Computed values

formula & symmetry & case & theory & calculated energy band gap [eV] \\
\hline
GeSnO4 & Cmmm & (100) surface, 13.1 Å film & revTPSS & 0.79 \\
Ga2STe & - & nanosheet & HSE06@PBE & 2.23 \\
Mo3N4Ta & C2/m & - & GGA-PBEsol & 0.00 \\
Si2Th3(101) slab & P4/mbm & 3.6 Å thick & r²SCAN+SOC & 0.00 \\